According to DFT-r2SCAN, tetragonal BaMgPF [No. 129] (using the BaMgAsF cell parameters) has an average nearest-neighbor distance of 2.648 Å and an avg. NN distance at the P site (4 neighbors) of 2.627 Å.

According to GLLB-SC, orthorhombic PbZnS₂ [No. 31] has an orientationally averaged effective hole mass (harmonic average) of 0.389 m₀.

According to SCAN+rVV10, Ba4H4IBr3 [I4mm] has a cell volume per atom of 25.9 Å3/atom.

At the PBEsol+D3(BJ) level, tetragonal ZnAg [No. 141] shows a calculated bandgap of 0.00 eV. When ZnAg (phase not stated) is measured, the band gap is 0 eV (metallic, no gap).

According to DFT-r2SCAN, orthorhombic Y₂InSi [No. 38] has an enthalpy of formation of -0.74 eV atom⁻¹.

At the DFT-r2SCAN level, rhombohedral SnGe₄SSe₄ [No. 160] (ε_[0001] = -3%, uniaxial) shows a lattice constant a of 3.959 Å, a c of 52.47 Å, a density of 5.295 g/cm^3, an average nearest-neighbor distance of 2.652 Å, a minimum distance from Se to its nearest neighbors of 2.642 Å and a d_max from Se to its first coordination shell of 3.117 Å.

At the DFT-HSE06 level, trigonal SrLaAg₂P₂ [No. 164] (remark: doubtful: it includes the strain energy of another functional's geometry) shows an enthalpy of formation of -0.87 eV atom⁻¹.

At the DFT-PBEsol level, BaN2 [I4/mmm] (remark: without LO-TO splitting) shows a highest phonon wavenumber at q = 0 (without LO–TO splitting) of 1578 cm-1.